Computed values

Crystal  Symmetry  Functional  Effective mass of holes at 7° to the b-axis [m_e]  Hole effective mass at 8° from the normal to the bc plane [m_e]  m$_{h}$ at 2° to the (001) plane normal [m_e]
triclinic ZrSrLi$_{2}$Cl$_{8}$  P$\bar{1}$, #2  r2SCAN+rVV10  1.6  6.9  33